DFT results

Task: estimate the r2SCAN+SOC + Boltzmann transport result for θ-TaN [P6̄m2, No. 187] (remark: the same calculation in r2SCAN missed its lab check).
Answer: a-axis electron mean free path at 295 K, ρλ/ρph 157 nm, electron mean free path λ along c at 295 K, from the ρλ product and the phonon-limited resistivity 218 nm, a-axis electron mean free path at 295 K (current-weighted average) 316 nm and current-weighted average electronic mean free path in the c direction at 295 K 345 nm

Task: estimate the r2SCAN + Boltzmann transport result for B2 RuSi (remark: this method missed its lab check).
Answer: electron mean free path λ at 295 K, from the ρλ product and the phonon-limited resistivity 41.2 nm and electronic mean free path at 295 K, weighted by contribution to the current 46.1 nm

Q: What does RPBE + Boltzmann transport give for RhTe [P63/mmc] (remark: the same calculation in r2SCAN missed its lab check)?
A: The a-axis electron mean free path at 295 K, ρλ/ρph is 4.33 nm, the electron mean free path λ along c at 295 K, from the ρλ product and the phonon-limited resistivity is 3.35 nm, the a-axis electron mean free path at 295 K (current-weighted average) is 4.41 nm and the current-weighted average electronic mean free path in the c direction at 295 K is 3.94 nm.

Task: estimate the r2SCAN+SOC + Boltzmann transport result for Ca₂MgPt₂ [Immm, No. 71] (remark: the same calculation in r2SCAN missed its lab check).
Answer: a-axis electron mean free path at 295 K, ρλ/ρph 14.7 nm, b-axis electron mean free path at 295 K, ρλ/ρph 11.0 nm, electron mean free path λ along c at 295 K, from the ρλ product and the phonon-limited resistivity 15.0 nm, a-axis electron mean free path at 295 K (current-weighted average) 15.9 nm, current-weighted electron mean free path along the b axis at 295 K 12.3 nm and current-weighted average electronic mean free path in the c direction at 295 K 16.7 nm